First-principles data

compound & system & theory & remark & result \\
\hline
TiO$_2$:Al (rutile, 2 Al_Ti + 1 V_O in 8 f.u.) & most stable candidate in the search, (101) layer of P1 symmetry locked in plane to the RuO$_2$ lattice, rutile prototype axes & r2SCAN+rVV10 & not checked against measurements; undoped rutile TiO2 comes out much too soft; includes local shifts around the defects & polar displacement parallel to a averaged over titanium sites 0.036 Å; mean Ti polar displacement along the b axis 0.033 Å; mean polar displacement Δ_Ti along c 0.043 Å; ionic polarization calculated from formal charges 11.8 μC/cm² \\
perovskite modification of BaTiO$_3$ & (110) film clamped to the lattice of SrRuO3, space group Amm2, pseudocubic axes a ≤ b & DFT (LDA) & not checked against measurements & polar displacement parallel to a averaged over titanium sites 0.081 Å; mean Ti polar displacement along the b axis 0.081 Å; mean polar displacement Δ_Ti along c 0.000 Å \\
perovskite modification of SrTiO$_3$ & (111) film clamped to the lattice of SrIrO3, space group Cc, pseudocubic axes a ≤ b ≤ c & DFT (LDA) & not checked against measurements; functionals disagree on how polar it is; omits the quantum motion that keeps real SrTiO3 non-polar & polar displacement parallel to a averaged over titanium sites 0.027 Å; mean Ti polar displacement along the b axis 0.032 Å; mean polar displacement Δ_Ti along c 0.032 Å \\
rutile-phase TiO$_2$ containing 1 Al in place of Ti and 1 F in place of O per 8 formula units & most stable configuration found, (110)-oriented film, 0% in-plane biaxial strain, Cm symmetry, axes of the ideal rutile cell, a ≤ b & DFT (LDA) & not checked against measurements; undoped rutile TiO2 comes out much too soft; includes local shifts around the defects & polar displacement parallel to a averaged over titanium sites 0.007 Å; mean Ti polar displacement along the b axis 0.007 Å; mean polar displacement Δ_Ti along c 0.052 Å \\
anatase-phase TiO$_2$ in which 1 In and 1 Sb replace Ti atoms in a cell of 8 formula units & most stable of the configurations tested, unstressed, P1 space group, axes in the ideal anatase setting with a ≤ b & DFT (LDA) & not checked against measurements; includes local shifts around the defects & polar displacement parallel to a averaged over titanium sites 0.009 Å; mean Ti polar displacement along the b axis 0.006 Å; mean polar displacement Δ_Ti along c 0.007 Å \\
perovskite BaTiO$_3$ with 2 Ta substituting for Ti and 1 Ba vacancy per 8 formula units & most stable configuration found, fully relaxed, monoclinic Cm, pseudocubic a ≤ b ≤ c & r2SCAN+rVV10 & not checked against measurements; includes local shifts around the defects & polar displacement parallel to a averaged over titanium sites 0.078 Å; mean Ti polar displacement along the b axis 0.078 Å; mean polar displacement Δ_Ti along c 0.130 Å \\
(La, Al) co-substituted perovskite SrTiO$_3$ (1 La on Sr sites and 1 Al on Ti sites per 8 formula units) & one quasirandom arrangement, vanishing stress tensor, sp. gr. P1, pseudocubic directions labeled so that a ≤ b ≤ c & DFT-PBEsol & not checked against measurements; omits the quantum motion that keeps real SrTiO3 non-polar; includes local shifts around the defects & polar displacement parallel to a averaged over titanium sites 0.002 Å; mean Ti polar displacement along the b axis 0.015 Å; mean polar displacement Δ_Ti along c 0.019 Å \\
perovskite CaTiO3 with 1 Sn for Ti in 8 formula units & stress-free, space group P1, pseudocubic axes a ≤ b ≤ c & DFT (LDA) & not checked against measurements; functionals disagree on how polar it is; includes local shifts around the defects & polar displacement parallel to a averaged over titanium sites 0.000 Å; mean Ti polar displacement along the b axis 0.001 Å; mean polar displacement Δ_Ti along c 0.003 Å; ionic polarization calculated from formal charges 0.5 μC/cm² \\
anatase TiO$_2$ supercell of 8 formula units with 1 Er substituting for Ti and 1 F for O & energetically most favorable arrangement found, no external stress, Cm space group, axes of the anatase parent cell with a ≤ b & DFT (LDA) & not checked against measurements; functionals disagree on whether it's polar; includes local shifts around the defects & polar displacement parallel to a averaged over titanium sites 0.012 Å; mean Ti polar displacement along the b axis 0.000 Å; mean polar displacement Δ_Ti along c 0.052 Å \\
TiO$_2$/HfO$_2$ superlattice (rutile phase, (110) stacking) & alternating 1 and 1 cation layers, stress-free, space group Pm, axes of the ideal rutile cell with a ≤ b & DFT-PBEsol & not checked against measurements; undoped rutile TiO2 comes out much too soft & polar displacement parallel to a averaged over titanium sites 0.136 Å; mean Ti polar displacement along the b axis 0.136 Å; mean polar displacement Δ_Ti along c 0.075 Å \\
TiO$_2$:Sr (rutile, 1 Sr_Ti + 1 V_O in 16 f.u.) & lowest-energy config. found, stress = 0, SG Cm, ideal rutile axes, a ≤ b & DFT-PBEsol & not checked against measurements; the rutile cell is partly reconstructed; the rutile cell can't hold a distortion that may lower it; undoped rutile TiO2 comes out much too soft; includes local shifts around the defects & polar displacement parallel to a averaged over titanium sites 0.004 Å; mean Ti polar displacement along the b axis 0.004 Å; mean polar displacement Δ_Ti along c 0.059 Å \\
rutile TiO2 with 1 Pb for Ti and 1 O vacancy in 8 formula units & lowest arrangement found, stress-free, space group Cm, the ideal rutile cell's axes a ≤ b & DFT-PBEsol & not checked against measurements; the rutile cell is partly reconstructed; undoped rutile TiO2 comes out much too soft; includes local shifts around the defects & polar displacement parallel to a averaged over titanium sites 0.004 Å; mean Ti polar displacement along the b axis 0.004 Å; mean polar displacement Δ_Ti along c 0.102 Å \\
TiO$_2$:Sc (rutile, 2 Sc_Ti + 1 V_O in 8 f.u.) & energetically preferred among sampled configurations, (110) thin film coherent with SnO$_2$, Cm structure, axes a ≤ b of the rutile parent cell & r2SCAN+rVV10 & not checked against measurements; for one orientation of the dopants; undoped rutile TiO2 comes out much too soft; includes local shifts around the defects & polar displacement parallel to a averaged over titanium sites 0.038 Å; mean Ti polar displacement along the b axis 0.022 Å; mean polar displacement Δ_Ti along c 0.000 Å \\
rutile TiO$_2$ with 1 O replaced by S in a supercell of 8 formula units & stress-free, space group Cm, the ideal rutile cell's axes a ≤ b & DFT-PBEsol & not checked against measurements; undoped rutile TiO2 comes out much too soft; includes local shifts around the defects & polar displacement parallel to a averaged over titanium sites 0.119 Å; mean Ti polar displacement along the b axis 0.114 Å; mean polar displacement Δ_Ti along c 0.000 Å \\
rutile TiO2 with 2 Ga for Ti and 1 O vacancy in 24 formula units & lowest arrangement found, stress-free, space group Amm2, the ideal rutile cell's axes a ≤ b & DFT (LDA) & not checked against measurements; undoped rutile TiO2 comes out much too soft; includes local shifts around the defects & polar displacement parallel to a averaged over titanium sites 0.015 Å; mean Ti polar displacement along the b axis 0.015 Å; mean polar displacement Δ_Ti along c 0.000 Å \\
perovskite SrTiO$_3$ with 2 Ga substituting for Ti and 1 O vacancy per 8 formula units & most stable of the arrangements considered, mechanically free, symmetry Pm, pseudocubic a, b, c from shortest to longest & DFT-PBEsol & not checked against measurements; its symmetry isn't settled; omits the quantum motion that keeps real SrTiO3 non-polar; includes local shifts around the defects & polar displacement parallel to a averaged over titanium sites 0.027 Å; mean Ti polar displacement along the b axis 0.001 Å; mean polar displacement Δ_Ti along c 0.000 Å \\